- thermal ALD of Rh on Rh(111) using Rh(acac)(cod) and H₂O₂, doses: 10 Pa for 2 s then 100 Pa for 10 s, with 5 s purges, acac: acetylacetonate, cod: 1,5-cyclooctadiene: a mean-field microkinetic model on optB88-vdW//rev-vdW-DF2 (worse than guessing on published processes) (remark: this model missed its lab check; the model has no sink for the precursor's carbon, so any that stays limits growth; no growth of Rh, with solid C favoured; that may be false, as this functional puts deposition too far uphill) net GPC (Rh, 100 °C) 0.00 atoms/nm²